First-principles data

* BaAu4As2 (1 0 0) surface [C2/m], 12.0 Å thin film: HSE06 E_vac − EF 3.93 eV
* BaMn3As3 (0001) surface [P63/m], 10.2 Å thin film: EV93 (remark: doubtful) E_vac − EF 3.51 eV
* Zr2Ti2N3 (1 1 0) surface [C2/m], 9.0 Å thin film: r²SCAN E_vac − EF 3.15 eV
* VO (vanadium(II) oxide) [P4/nmm], (1 0 0) slab, 12.6 Å thin film: r²SCAN E_vac − EF 3.12 eV
* BaAg3Sb2 (1 1 0) surface [C2/m], 13.2 Å thin film: SCAN+rVV10 E_vac − EF 3.53 eV
* Pd4Ag5 (0 0 1) surface [I4/mmm], 4.0 Å thin film: r²SCAN (remark: doubtful: the k-mesh, or the interpolation on it, may be too coarse) E_vac − EF 4.61 eV
* YZr3C2S2 (11-20) surface [P3m1], 8.6 Å thin film: N12 E_vac − EF 2.78 eV
* RhPt3In, (001) film, ~8 Å slab cut parallel to {110} of the tetragonal parent structure, with Al occupying the outermost In sites: rev-vdW-DF2 E_vac − EF 5.45 eV
* AgCu3In (0 0 1) surface [P-1], 12.1 Å thin film: HSEsol E_vac − EF 4.34 eV
* Ir2Si (1 0 0) surface [Pnma], 7.9 Å thin film: HSEsol E_vac − EF 5.05 eV
* Y2Al3Si2 (1 0 0) surface [C2/m], 5.0 Å thin film: HSE06 E_vac − EF 3.65 eV
* BaPdGe3 (1 0 0) surface [I4mm], 9.1 Å thin film: r²SCAN E_vac − EF 3.69 eV